Calculated properties

1. AgPdAu2 (space group Fm-3m, No. 225): r2SCAN density 14.93 g/cm^3, ⟨d_NN⟩ 2.801 Å, lattice parameter a 6.468 Å, average Au-site bond length (8 nearest neighbors) 2.801 Å
2. MgCd3S2Se2 (space group Cmmm, No. 65), +0.5% [010] uniaxial strain: r2SCAN distance from Mg to its farthest first-shell neighbor 2.773 Å, average Poisson strain -0.139 %
3. AlInO3 (space group R3c, No. 161), -2% (10-10) biaxial strain: HSE06 calculated bandgap 4.17 eV
4. In2NaAgTe4 (space group I-42m, No. 121): LDA (remark: doubtful: the gap is so narrow that the bands may be crossed or inverted) calculated smallest valence-to-conduction band gap at the same k-point 0.126 eV
5. WY6S12 (space group R-3, No. 148), -0.8% (0001) biaxial strain: HSE06 cell volume per atom 22.9 Å3/atom
6. NbZr3O8 (space group Pmm2, No. 25): PBEsol electronic density of states near the Fermi level (within about 0.4 eV) 0.345 states/eV per atom
7. BiNiPd6 (space group P4/mmm, No. 123), ε = +2% along [001], all other strain components zero: PET-OMat-S (machine-learned potential) strain energy per atom 3.161 meV/atom, axial stress under uniaxial loading (tensile positive) 3.121 GPa
8. Ga3ZnAu2 (space group Pn-3m, No. 224): HSE06 (remark: doubtful) electronic density of states near the Fermi level (within about 0.4 eV) 0.307 states/eV per atom
9. HfNbCGe (space group P-3m1): SOGGA formation enthalpy -0.79 eV per atom
10. EuCuSF (space group P4/nmm): r2SCAN (remark: doubtful: it includes the strain energy of another functional's geometry) formation enthalpy -2.27 eV per atom
11. TaAl2C2 (space group Immm, No. 71): HISS θ_D from elastic constants 560.9 K
12. C10H22MgN4O16P4 (space group P-1): rVV10 (remark: doubtful) electron effective mass 4.97 m_0